Computed values

tetragonal NiCu2Zn (P4/mmm) / OFR2 / magnetization M 0.00 μB/atom
trigonal CrNi3Sb4 (P-3m1) / r²SCAN / atomic volume 18.1 Å^3/atom